DFT results

formula & space group & case & theory & remark & zero-phonon line (ZPL) for electron capture at q = +2 [eV] & reorganization energy for electron capture by the q = +2 defect [eV] & average phonon energy for electron capture in charge state +2 [meV] & HR factor S, lower limit (e⁻ capture, charge state +2) & classical barrier for electron capture by multiphonon emission at a center of charge +2 [eV] & luminescence band maximum for radiative capture of an electron by the defect with charge +2 [eV] \\
\hline
CdBeS$_{2}$ & Pna2$_{1}$, #33 & sulfur vacancy (V$_\text{S}$), 4a (0.11, 0.15, 0.59) & r²SCAN with HSE06 band edges & further charges may be stable & 1.86 & 1.18 & 16 & 72.7 & 0.10 & 0.68 \\